Calculated properties

optB88-vdW on rev-vdW-DF2 geometries gives an ordered monolayer of the carboxylic acid C7HF5O2 (R-COOH → RCOO* + ½ H2, R = pentafluorophenyl) on pristine Pt(111) (3.75 molecules per square nanometre, with 2 in the computational cell) (remark: not checked against measurements; noisy by about 0.05 eV) a work function of the uncoated surface of 5.99 eV.
HSE06 gives the Ta_Hf–Sc_Hf center in monoclinic HfO2 (charge +1, spin 1/2, about C1 symmetry, nucleus: Hf with 7 O at 2.04 to 2.24 Å, 2.24 Å from the atom with the most spin) a net spin on the atom (in its Voronoi cell) of -0.011 electrons, a net p spin on the atom (in its PAW sphere) of -0.001 electrons and a net d spin on the atom (in its PAW sphere) of -0.011 electrons.
r2SCAN+rVV10 gives the etch step (*Si)2(*SiH)Si• + SF6(g) → (*Si)2(*SiH)SiF + SF5(g) (the dangling bond taking F from SF6) on hydrogen-passivated Si(100)-2×1 surface with one hydrogen atom on each dimer atom (simulation cell of 1.18 nm²) a length of the new Si-F bond in the product of 1.62 Å.
LAK on r2SCAN geometries gives a Zn atom (bonded to 4 O; 2.43 Å from the defect) at an O vacancy holding two H (charge +2; as one H on metal and a hydroxyl; the missing O was bonded to 4 In; nearest metals In at 2.1 Å, In at 2.3 Å, In at 2.3 Å, In at 2.7 Å and Zn at 3.7 Å) in a-In-Zn-O (cation ratio In:Zn = 2:1) (remark: such values missed their lab check; a learned potential made the glass) a quadrupole coupling C_Q of ⁶⁷Zn of -17.2 MHz.
r2SCAN predicts that an O atom (bonded to 2 In and 1 Ga; 2.44 Å from the defect) at an O vacancy holding two H (charge 0; as two H on metals; the missing O was bonded to 1 In, 1 Ga and 1 Zn; nearest metals Ga at 1.8 Å, Zn at 1.9 Å, In at 2.2 Å, Ga at 3.2 Å and Ga at 3.5 Å) in amorphous In-Ga-Zn oxide (In:Ga:Zn = 3:2:1) (remark: such values missed their lab check; a learned potential made the glass) has a quadrupole coupling C_Q of ¹⁷O of 4.77 MHz and a field-gradient asymmetry η of 0.65.
rev-vdW-DF2 predicts that TaF(ads) on TaSi2(10-12) (Si-term., 2.6 SiCl/nm² preadsorbed) (in-plane cell area 1.53 nm²) has a net Bader charge on the adsorbate of 0.66 e, a work function change on adsorption of 0.18 eV and a highest harmonic wavenumber of the adsorbate of 632 cm-1.
r2SCAN+rVV10 on rev-vdW-DF2 geometries predicts that an ordered monolayer of the phosphonic acid C12H24F3O3P (R-PO(OH)2 → RPO3H* + ½ H2, R = 12,12,12-trifluorododecyl) on pristine Ag(111) (4.63 molecules per square nanometre, with 1 in the computational cell) (remark: this kind of calculation missed its lab check; such changes were mostly too negative) has a change in work function on coating of 0.84 eV.
binary-encounter-Bethe (BEB) theory on G0W0 levels//ωB97X-D3(BJ) predicts that gaseous HfCl4(SMe2) (name: tetrachloro(dimethyl sulfide)hafnium) (remark: not checked against measurements) has a total electron-impact ionization cross section at 100 eV of 26.5 Å², a total electron-impact ionization cross section at 200 eV of 20.4 Å², a total electron-impact ionization cross section at 500 eV of 11.7 Å² and a total electron-impact ionization cross section at 1000 eV of 7.00 Å².
RPBE on rescaled r2SCAN geometries predicts that an excess carbon atom in a-W36Si14N50 (single-cell result, rate-determining transition state of the easiest path percolating through the periodic cell, local environment N 1.96, W 1.97, W 2.09, W 2.13 Å, without zero-point energy) (remark: not checked against measurements; a cell of the glass isn't fully settled; the settled glass's own saddles weren't calculated, which makes the barrier unsure; for H in metallic glasses such barriers are mostly above the measured ones; a learned potential made the glass) has an activation energy of permeation (per atom, from diamond) of 3.41 eV.
DD-PBE0 on HSE06 geometries gives the S_C–O_C center in 4H-SiC (4H polytype, charge +1, spin 1/2, on the hexagonal site of C and the hexagonal site of C, about C1 symmetry, nucleus: Si with 1 O at 1.87 Å, 2 C at 1.88 to 1.89 Å, 1 Si at 2.39 Å and 1 S at 2.48 Å, 3.1 Å from the atom with the most spin) (remark: probably depends on the cell's size; sensitive to the k-mesh) a net spin on the atom (in its Voronoi cell) of 0.047 electrons.
LAK on r2SCAN geometries gives an In atom (bonded to 5 O; 3.81 Å from the defect) at interstitial H (charge -1; as a hydroxyl; nearest metals Ga at 2.3 Å, Ga at 2.3 Å, Zn at 2.8 Å, Zn at 3.0 Å and In at 3.0 Å) in a-InGaZnO (In:Ga:Zn = 1:2:1) (remark: such values missed their lab check, which had only other elements; a learned potential made the glass; metals trap two of the electrons, and in HSE06 such forms are almost never as stable as charge +1; includes a lasting rearrangement of the glass; the sign means little, as η is near 1) a quadrupole coupling C_Q of ¹¹⁵In of -240 MHz.
r2SCAN gives Be migration by the vacancy mechanism in Ni2Al3 [P-3m1] (on Al's site, paired with a vacancy of Al) (remark: not checked against measurements) a solute-vacancy binding energy (positive if they attract) of -0.05 eV.
HSE06 on r2SCAN geometries predicts that an O atom (bonded to 2 In and 2 Zn; 2.86 Å from the defect) at an O vacancy (charge 0; the missing O was bonded to 2 In and 2 Zn; nearest metals In at 1.4 Å, Zn at 1.7 Å, In at 2.6 Å, Zn at 2.7 Å and Zn at 3.0 Å) in amorphous In-Zn oxide (In:Zn = 1:1) (remark: such values missed their lab check; a learned potential made the glass; it may ionize in a larger cell) has a quadrupole coupling C_Q of ¹⁷O of -1.92 MHz.
ωB97M-V/SMD//B3LYP-D4 with no outer waters gives the aqueous conversion of [Ce(C7H5O2)(H2O)7]²⁺ (capped square antiprismatic, doublet, ligand bound by 2 carboxyl O) to [Ce(C7H5O2)(H2O)8]²⁺ (tricapped trigonal prismatic, doublet, ligand bound by 1 carboxyl O) (balanced by liquid water; ligand, in any protonation state: benzoate) (remark: not checked against measurements) a standard Gibbs energy change at 25 °C of 6.7 kJ/mol.
RPBE ΔSCF on r2SCAN+rVV10 geometries predicts that a Si atom (bonded to 2 N and 2 C) of intact adsorbed SiMe2(NMe2)2 on pristine Cu(100) (adsorption density 0.99 nm⁻²) (remark: not checked against measurements; the hole is probably overscreened in this small cell) has a core-level Si 2p3/2 binding-energy shift (relative to Si bonded to 2 N and 2 C in gaseous SiMe2(NMe2)2, after adding the adsorbate-free surface's work function) of 0.47 eV.
DD-RSH-CAM gives Mn_Hf in HfZrO4 [P-1] (ordered phase of the alloy) (remark: this method missed its lab check on levels) an emission width at 300 K (electron capture at charge -1) of 0.88 eV.